Simulation summary

With r2SCAN, we obtain for GaCoSc3 [Fmmm] a Bader volume averaged over Sc sites of 12.9 Å^3, a Bader volume averaged over Co sites of 26.4 Å^3 and a Bader volume averaged over Ga sites of 28.9 Å^3.

With r²SCAN+rVV10, we obtain for V2HfSe6 [C2/m] a Bader volume averaged over Hf sites of 12.7 Å^3, a Bader volume averaged over V sites of 9.9 Å^3 and a Bader volume averaged over Se sites of 28.5 Å^3.

Calculations on CsZnCmS3 [Cmcm] with r²SCAN+rVV10 yield a Bader volume averaged over Cs sites of 37.0 Å^3, a Bader volume averaged over Zn sites of 13.1 Å^3, an average Bader volume of Cm of 19.2 Å^3 and a Bader volume averaged over S sites of 32.0 Å^3.

With r2SCAN, we obtain for Sc5Ir6Zn [Immm] a Bader volume averaged over Sc sites of 9.2 Å^3, a Bader volume averaged over Ir sites of 22.4 Å^3 and a Bader volume averaged over Zn sites of 11.4 Å^3.

With r²SCAN+rVV10, we obtain for La8GeP5 [I-4] a Bader volume averaged over La sites of 23.5 Å^3, a Bader volume averaged over Ge sites of 32.6 Å^3 and a Bader volume averaged over P sites of 29.8 Å^3.

With r2SCAN, we obtain for Ni2La2Ge2C [C2/m] a Bader volume averaged over La sites of 21.9 Å^3, a Bader volume averaged over Ni sites of 14.4 Å^3, a Bader volume averaged over Ge sites of 22.4 Å^3 and a Bader volume averaged over C sites of 13.2 Å^3.

Calculations on Y2AtBr2 [C2/m] with r²SCAN+rVV10 yield a Bader volume averaged over Y sites of 23.8 Å^3, a Bader volume averaged over At sites of 45.6 Å^3 and a Bader volume averaged over Br sites of 34.5 Å^3.

Calculations on ThPd3K2S6 [Fmmm] with r²SCAN+rVV10 yield a Bader volume averaged over K sites of 21.4 Å^3, a Bader volume averaged over Pd sites of 19.8 Å^3, a Bader volume averaged over Th sites of 20.3 Å^3 and a Bader volume averaged over S sites of 27.6 Å^3.

With r2SCAN, we obtain for InAg2Mg [P63/mmc] a Bader volume averaged over Mg sites of 7.2 Å^3, a Bader volume averaged over Ag sites of 24.9 Å^3 and a Bader volume averaged over In sites of 23.4 Å^3.

Calculations on K2SO4 [Pnma] with r2SCAN yield a Bader volume averaged over K sites of 18.8 Å^3, a Bader volume averaged over S sites of 3.5 Å^3 and a Bader volume averaged over O sites of 16.6 Å^3.

With r2SCAN, we obtain for InAu2Pd5 [I4/mmm] a Bader volume averaged over Pd sites of 15.8 Å^3, a Bader volume averaged over Au sites of 17.4 Å^3 and a Bader volume averaged over In sites of 14.4 Å^3.

Calculations on BaCaTiO4 [P21/m] with r2SCAN yield a Bader volume averaged over Ba sites of 25.8 Å^3, a Bader volume averaged over Ca sites of 12.4 Å^3, a Bader volume averaged over Ti sites of 8.0 Å^3 and a Bader volume averaged over O sites of 17.9 Å^3.

Calculations on AlFe8Nb3 [R3m] with r2SCAN yield a Bader volume averaged over Nb sites of 14.8 Å^3, a Bader volume averaged over Fe sites of 13.1 Å^3 and a Bader volume averaged over Al sites of 10.8 Å^3.

With r2SCAN, we obtain for MoNa2O2F4 [P21/c] a Bader volume averaged over Na sites of 8.2 Å^3, a Bader volume averaged over Mo sites of 8.9 Å^3, a Bader volume averaged over O sites of 18.9 Å^3 and a Bader volume averaged over F sites of 15.1 Å^3.

Calculations on Rh7Ga [Fm-3m] with r2SCAN yield a Bader volume averaged over Rh sites of 14.2 Å^3 and a Bader volume averaged over Ga sites of 10.6 Å^3.

With r2SCAN, we obtain for SbP4O12 [P21] a Bader volume averaged over Sb sites of 11.8 Å^3, a Bader volume averaged over P sites of 2.9 Å^3 and a Bader volume averaged over O sites of 15.8 Å^3.

With r2SCAN, we obtain for N2H9InP2O8 [Fdd2] a Bader volume averaged over N sites of 15.6 Å^3, a Bader volume averaged over H sites of 2.2 Å^3, a Bader volume averaged over In sites of 11.3 Å^3, a Bader volume averaged over P sites of 2.8 Å^3 and a Bader volume averaged over O sites of 16.0 Å^3.

Calculations on GaAu2La5 [I4/mcm] with r2SCAN yield a Bader volume averaged over La sites of 27.0 Å^3, a Bader volume averaged over Au sites of 32.9 Å^3 and a Bader volume averaged over Ga sites of 36.5 Å^3.

With r2SCAN, we obtain for Zn2NF [I-42d] a Bader volume averaged over Zn sites of 12.1 Å^3, a Bader volume averaged over N sites of 14.6 Å^3 and a Bader volume averaged over F sites of 13.9 Å^3.

With r2SCAN, we obtain for Al9Ti2Y3 [Immm] a Bader volume averaged over Y sites of 16.9 Å^3, a Bader volume averaged over Ti sites of 14.0 Å^3 and a Bader volume averaged over Al sites of 21.9 Å^3.

Calculations on Y2AsS [R-3m] with r2SCAN yield a Bader volume averaged over Y sites of 15.5 Å^3, a Bader volume averaged over As sites of 32.2 Å^3 and a Bader volume averaged over S sites of 28.6 Å^3.

Calculations on SrCoOsO6 [P312] with r²SCAN+U yield a Bader volume averaged over Sr sites of 17.6 Å^3, a Bader volume averaged over Co sites of 7.0 Å^3, a Bader volume averaged over Os sites of 9.6 Å^3 and a Bader volume averaged over O sites of 13.8 Å^3.

With r²SCAN+rVV10, we obtain for C6H9KO8 [P21] a Bader volume averaged over K sites of 20.8 Å^3, a Bader volume averaged over H sites of 3.6 Å^3, a Bader volume averaged over C sites of 5.4 Å^3 and a Bader volume averaged over O sites of 15.6 Å^3.

Calculations on RbNa2Au3P2 [R-3m] with r2SCAN yield a Bader volume averaged over Rb sites of 27.0 Å^3, a Bader volume averaged over Na sites of 10.7 Å^3, a Bader volume averaged over Au sites of 26.9 Å^3 and a Bader volume averaged over P sites of 31.0 Å^3.